Computed values

RPBE run on NiSi (Pnma), Mg on Si's site (remark: not checked against measurements) finished: E_f − E_f,min for Mg sites, Ni-rich limit bounded by zero native defect formation energy = 0.00 eV, E_f − E_f,min for Mg sites, Si-rich limit bounded by zero native defect formation energy = 0.58 eV, relative formation energy of Mg (most stable site = 0) at chemical potentials midway between the two limits = 0.00 eV